Calculations on P63/mmc WSe2(0001) on R-3m KLaS2(0001) with r²SCAN+rVV10 with HSE06 band edges yield a valence band discontinuity ΔE_v (positive if higher in the film) of -0.67 eV and a conduction band discontinuity ΔE_c (positive if higher in the film) of -2.70 eV.
With r²SCAN+rVV10, we obtain for Ni2Si(210) (Co2Si structure) with an Ir(111) overlayer a metal–substrate distance of 1.90 angstrom.